- Si dangling bond (two C, one N back bonds) with the Si exchanged for As, near the nitrided SiO2–4H-SiC(11-20) interface, depth 0.7 Å in 4H-SiC, interface 2: DFT-HSE06 (remark: one site in one model) net spin polarization N↑ − N↓ in charge state -2 0.00 μ_B, shortest bond length of the As atom, to N, charge state -2 1.990 Å, IAO charge of the As atom, charge state -2 0.17 e
- In vacancy close to the interface between Al2O3 and the In-terminated InP(001) surface, 9.4 Å into the InP from interface 2, the lower cation-terminated (001) face of InP against Al2O3, at a site bonded to 4 P: DFT-HSE06 (remark: one site in one model; the defect moves or rebonds away from this site) net spin polarization N↑ − N↓ in charge state 0 1 μ_B, shortest P-P distance across the vacancy in charge state 0 2.26 Å, Hirshfeld spin on the main spin-bearing atom, In, q = 0 0.26 μ_B
- V_O–Se complex near the a-SiO2/a-InGaZnO4 interface, 1.3 Å into the amorphous InGaZnO4 from interface 1: DFT-HSE06 (remark: one site in one model) net spin polarization N↑ − N↓ in charge state +3 1 μ_B, shortest bond length of the Se atom, to O, charge state +3 1.876 Å, IAO charge of the Se atom, charge state +3 0.56 e, Hirshfeld spin on the main spin-bearing atom, Se, q = +3 0.64 μ_B
- F-decorated O vacancy close to the interface of Si4O5N2 on Si(001), 4.7 Å into the amorphous Si4O5N2 from interface 1: DFT-HSE06 (remark: one site in one model; its depth differs with its charge) net spin polarization N↑ − N↓ in charge state -1 0.00 μ_B, shortest bond length of the F atom, to Si, charge state -1 1.587 Å, IAO charge of the F atom, charge state -1 -0.55 e
- O vacancy near the interface between amorphous Al2O3 and monolayer WSe2, Al2O3 on top, 5.5 Å into the amorphous Al2O3 from interface 2, at a site bonded to 3 Al: HSE06+D3(BJ) (remark: one site in one model) net spin polarization N↑ − N↓ in charge state 0 0.00 μ_B, shortest Al-Al distance across the vacancy in charge state 0 2.54 Å
- Mg on In's site near the interface of amorphous HfO2 on amorphous In3GaZn2O8, 1.1 Å into the amorphous In3GaZn2O8 from interface 2, at a site bonded to 6 O: DFT-HSE06 (remark: one site in one model) net spin polarization N↑ − N↓ in charge state 0 1 μ_B, shortest bond length of the Mg atom, to O, charge state 0 2.102 Å, IAO charge of the Mg atom, charge state 0 1.65 e, Hirshfeld spin on the main spin-bearing atom, O, q = 0 0.72 μ_B
- interstitial oxygen near the interface between amorphous ZrO2 and the underlying amorphous Al2O3, 2.6 Å into the amorphous Al2O3 from interface 2, bonded to 2 Al + 1 O at charge +2, bonded to 3 Al at charge -2: DFT-HSE06 (remark: one site in one model; the defect moves or rebonds away from this site; its depth differs with its charge) net spin polarization N↑ − N↓ in charge state -1 1 μ_B, shortest bond length of the O atom, to Al, charge state -1 1.800 Å, IAO charge of the O atom, charge state -1 -0.89 e, Hirshfeld spin on the main spin-bearing atom, O, q = -1 0.72 μ_B
- N-vacancy defect near the interface between Al2SiO5 and GaN(0001), 4.1 Å into the GaN from interface 1, the Ga face, (0001), of GaN against Al2SiO5, at a site bonded to 4 Ga: DFT-HSE06 (remark: one site in one model) net spin polarization N↑ − N↓ in charge state 0 1 μ_B, shortest Ga-Ga distance across the vacancy in charge state 0 2.93 Å, Hirshfeld spin on the main spin-bearing atom, Ga, q = 0 0.18 μ_B
- C on O's site with added H near the interface of amorphous HfO2 on amorphous InGa3Zn2O8, 6.8 Å into the amorphous InGa3Zn2O8 from interface 2: DFT-HSE06 (remark: one site in one model) net spin polarization N↑ − N↓ in charge state 0 1 μ_B, Hirshfeld spin on the main spin-bearing atom, C, q = 0 0.63 μ_B
- V_O defect in the interface region of HfO2 on Ge(001), 0.4 Å into the amorphous HfO2 from interface 1, the upper (001) face of Ge against HfO2, at a site bonded to 2 Ge + 1 Hf: DFT-HSE06 (remark: one site in one model; the carrier is trapped on other atoms nearby) net spin polarization N↑ − N↓ in charge state +1 1 μ_B, shortest Ge–Hf separation across the vacancy, charge state +1 3.61 Å, Hirshfeld spin on the main spin-bearing atom, Ge, q = +1 0.42 μ_B
- regular Si-Si bond with added H and F near the interface of SiO2 on Si(001) (model 3), 1.6 Å into the Si from interface 1: DFT-HSE06 (remark: one site in one model; its depth differs with its charge) net spin polarization N↑ − N↓ in charge state 0 0.00 μ_B
- O vacancy near the interface of Hf0.5Zr0.5O2/SiO2 on Si(001), 0.1 Å into the amorphous Hf0.5Zr0.5O2 from interface 2, the first interface of SiO2 with Hf0.5Zr0.5O2, at a site bonded to 1 Si + 2 Zr: DFT-HSE06 (remark: one site in one model) net spin polarization N↑ − N↓ in charge state 0 0.00 μ_B, shortest Si–Zr separation across the vacancy, charge state 0 2.81 Å
- O vacancy with 2 N in place of 2 O beside it near the interface of monoclinic HfO2(001) on amorphous SiO2, 0.7 Å into the monoclinic HfO2 from interface 1: DFT-HSE06 (remark: one site in one model) net spin polarization N↑ − N↓ in charge state -1 1 μ_B, Hirshfeld spin on the main spin-bearing atom, Hf, q = -1 0.36 μ_B
- W on Ga's site with added H near the interface of amorphous Al2O3 on β-Ga2O3(-201), 7.0 Å into the β-Ga2O3 from interface 1: DFT-HSE06 (remark: one site in one model; the passivant doesn't stay bonded at the defect; its depth differs with its charge) net spin polarization N↑ − N↓ in charge state +2 2 μ_B, Hirshfeld spin on the main spin-bearing atom, W, q = +2 1.57 μ_B
- interstitial H near the interface of SiO2 on Si0.75Ge0.25(001) strained to Si, 0.9 Å into the amorphous SiO2 from interface 2, bonded to 1 O at charge +1, bonded to 1 Si at charge -1: DFT-HSE06 (remark: one site in one model) net spin polarization N↑ − N↓ in charge state -1 0.00 μ_B, shortest bond length of the H atom, to Si, charge state -1 1.526 Å, IAO charge of the H atom, charge state -1 -0.26 e
- V_O with 2 Al replacing 2 adjacent Hf near the a-HfO2/a-In2O3 interface, 2.0 Å into the amorphous HfO2 from interface 1: DFT-HSE06 (remark: one site in one model; the defect moves or rebonds away from this site) net spin polarization N↑ − N↓ in charge state +2 0.00 μ_B